First-principles data

1. PdCo$_2$ (space group I4/mmm, tetragonal): r2SCAN magnetic moment 1.40 μB/atom
2. Ta$_6$CN$_2$ (space group P$\bar{3}$1m, trigonal): r2SCAN magnetic moment 0.00 μB/atom
3. Sc$_{15}$N$_{17}$ (space group P4/nmm, tetragonal): r2SCAN+rVV10 magnetic moment 0.00 μB/atom
4. Sc6Rh8Pb3 (space group P4/mmm): r2SCAN magnetic moment 0.00 μB/atom
5. CrV2Te3 (space group P6322): r2SCAN+rVV10 (remark: the magnetic order is undecided) magnetic moment 0.17 μB/atom
6. La2PtO4 (space group I4/mmm): r2SCAN magnetic moment 0.00 μB/atom
7. Sc$_4$Bi$_4$Ba$_7$KO$_{24}$ (space group P$\bar{4}$3m, cubic): r2SCAN magnetic moment 0.00 μB/atom
8. AlCoW$_8$ (space group Cmmm, orthorhombic): r2SCAN magnetic moment 0.00 μB/atom